clean W(110), reaction MoF6 → MoF5* + F* (dissociative adsorption), 1.13 nm² surface cell
functional: r2SCAN+rVV10
remark: other bonds change too
zero-point correction to ΔE_rxn, from the separated reactants to the product: -0.04 eV

otherwise clean Si(001)-2×1, with its top two layers of Ge, reaction Cl* + H* → HCl(g) (recombinative desorption) at neighbouring atoms of two dimers in one row (Ge-Cl and Ge-H), 2.36 nm² surface cell
functional: r2SCAN+rVV10
remark: a state with two lone dangling bonds may have a lower, spin-polarized form
change in the reaction energy on including ZPE, with the products fully separated: -0.06 eV

clean Ir(111), reaction F* + BF2* → BF3 (ligand's removal by a reducing agent's fragment; following BF3 → BF2* + F*; the grafted B is bonded to one Ir of the surface), 1.02 nm² surface cell
functional: r2SCAN+rVV10
change in the reaction energy on including ZPE, with the products fully separated: 0.03 eV

(010)-oriented β-Ga2O3 with a hydroxylated surface, 5.8 terminal and 5.8 bridge-bonded OH per nm², reaction O-H* + O-Sn(NMe2)3* → (O)2Sn(NMe2)2* + HNMe2 (later ligand exchange; following O-H* + Sn(NMe2)4 → O-Sn(NMe2)3* + HNMe2; the grafted Sn is bonded to one O and one OH of the surface), 1.37 nm² surface cell
functional: r2SCAN+rVV10
remark: the initial surface has a lower form
change in the reaction energy on including ZPE, with the products fully separated: 0.08 eV

hydroxyl-covered (0001) face of hexagonal La2O3 with an areal density of 10.0 OH nm⁻², reaction O-H* + MoO2Cl2 → O-MoO2Cl* + HCl (first ligand exchange), 1.20 nm² surface cell
functional: r2SCAN+rVV10
change in the reaction energy on including ZPE, for separated reactants going to separated products: -0.12 eV

clean (10-10) facet of GaN, etch step *GaCl + HCl(g) → *GaCl-Cl + H (on 1 N) (HCl splitting its H-Cl bond; once the site has reacted with 1 HCl), 0.99 nm² surface cell
functional: r2SCAN+rVV10
remark: other bonds change too
zero-point vibrational energy (ZPVE) contribution to the reaction energy from isolated reactants to product: 0.16 eV

(2×1)-reconstructed Si(100) carrying one Cl on every dimer atom, etch step (*Ge)2SiCl2 → the surface without it + SiCl2(g) (SiCl2 leaving; once the site has reacted with 1 Cl2; Ge in place of three of the site's Si neighbours), 1.18 nm² surface cell
functional: r2SCAN+rVV10
remark: includes the strain of a crowded layer
ZPE correction to the reaction energy with products fully separated: -0.09 eV

Al(111) with 0.9 Br/nm² on the terrace, etch step *AlBr + *Br → AlBr2(g) (the Al is an adatom, and takes Br from the terrace), 1.10 nm² surface cell
functional: r2SCAN+rVV10
remark: the open-shell product is less sure
ZPE correction to the reaction energy with products fully separated: -0.02 eV

amorphous Ta2O5 network, reaction Ta-O + H2 → Ta-H + H-O of one molecule with one Ta-O bond, scission of a representative 2.02 Å bond, with 6 O around the attacked tantalum and 2 Ta subtending 167° at the leaving oxygen
functional: r2SCAN+rVV10
remark: a learned potential made the glass; other bonds change too; reducing the cations instead may be far more favourable; the attacked bond doesn't fully break
ΔZPE of reaction (vs. free molecule + bare glass): 0.25 eV

clean TaC(100) slab, etch step HBr(g) → Br (on 1 Ta) + H (on 1 C) (HBr breaking its H-Br bond), 1.29 nm² surface cell
functional: r2SCAN+rVV10
change in zero-point energy from the separated reactants to the product: 0.06 eV

4H-SiC(0001) with H on all other sites, reaction C2H2(g) → C2H2* (addition to dangling bonds; one C atom bonds to each site) at two neighbouring top atoms (bare Si and bare Si), 0.98 nm² surface cell
functional: r2SCAN+rVV10
remark: its electronic state is in doubt
zero-point correction to ΔE_rxn, from the separated reactants to the product: 0.16 eV

clean Ru(0001), reaction MoCl5 → MoCl4* + Cl* (dissociative adsorption), 1.01 nm² surface cell
functional: r2SCAN+rVV10
remark: other bonds change too
zero-point correction to ΔE_rxn, from the separated reactants to the product: 0.02 eV